diamond-cubic germanium [Fd3̄m, no. 227], In on a lattice site neighboring Li in an interstitial position, at the measured lattice, charge 0, atom: Ge with 3 Ge at 2.43 to 2.46 Å, 1 In at 2.60 Å and 1 Li at 2.85 Å, 2.6 Å from the defect; PBEsol ΔSCF on r2SCAN geometries (remark: such values missed their lab check; one k-point can split like atoms by about 0.3 eV); Ge 2p binding energy shift with respect to the pristine bulk -0.27 eV
A-type lanthanum(III) oxide, Al-on-La substitution neighboring a Ge-on-La substitution, charge -3, atom: Ge with 2 O at 1.96 to 2.09 Å and 1 La at 3.24 Å, part of the defect; PBEsol ΔSCF on r2SCAN geometries (remark: such values missed their lab check); Ge 2p BE shift referenced to the germanium-on-lanthanum defect with charge +1 -2.46 eV
rutile GeO2 [P42/mnm], Pd on Ge's site, charge 0, atom: Ge with 6 O at 1.86 to 1.92 Å, 2.9 Å from the defect; r2SCAN ΔSCF (remark: such values missed their lab check); Ge 2p binding energy shift with respect to the pristine bulk -0.16 eV; initial-state contribution to the Ge 2p core-level shift relative to the perfect crystal -0.13 eV; final-state term of the Ge 2p CLS (referenced to the defect-free bulk) -0.03 eV
sapphire (aluminium oxide), Ge-on-Al substitution neighboring a La-on-Al substitution, charge -1, atom: Ge with 6 O at 2.04 to 2.32 Å, part of the defect; PBEsol ΔSCF on r2SCAN geometries (remark: such values missed their lab check); Ge 2p BE shift referenced to the germanium-on-aluminum defect with charge +1 -2.82 eV
GeO2 on Ge(001), Ge atom (bonded to 1 O at 1.76 Å and 3 Ge at 2.52 to 2.67 Å; 1.4 Å from the defect's centre; 1.4 Å into the Ge from the interface) at an O vacancy (charge 0; 0.9 Å into the Ge from the interface) in a stack; r2SCAN ΔSCF on HSE06 geometries (remark: atoms' shifts narrowly missed their lab check; one small model of the interface); Ge 2p core-level shift relative to the same atom in the defect-free structure -0.33 eV